Simulation summary

At the TASK level, interstitial Si near the interface of SiO2 on Si3N4 (1.8 Å into the amorphous SiO2 from interface 1, bonded to 1 N + 2 O + 1 Si at charge +2, bonded to 2 O + 2 Si at charge 0) (remark: one site in one model; includes a wider rearrangement of the stack; the defect moves or rebonds away from this site; not converged with the cell's size; the same calculation in HSE06 missed its lab check) shows a +2/0 trap level above the valence band edge of amorphous Si3N4 of 1.03 eV.